Simulation summary

| crystal | system | theory | remark | reacting H-C distance at the transition state [Å] | reacting Al-O distance at the transition state [Å] | reacting O-H distance at the transition state [Å] | reacting Al-C distance at the transition state [Å] |
|---|---|---|---|---|---|---|---|
| amorphous SiO2 with 4.1 OH/nm² | reaction O-H* + AlMe2(OiPr) → O-AlMe(OiPr)* + CH4 (AlMe2(OiPr) = isopropoxodimethylaluminium) at a full inhibitor layer of (dimethylamino)trimethylsilane (bound by SiMe3(NMe2) + H* → SiC3H9* + C2H7N; 2.8 per nm²), surface cell area 1.45 nm² | r2SCAN+rVV10 | one patch of a glass that a learned potential made; the slab has a lower form | 1.52 | 2.18 | 1.12 | 2.14 |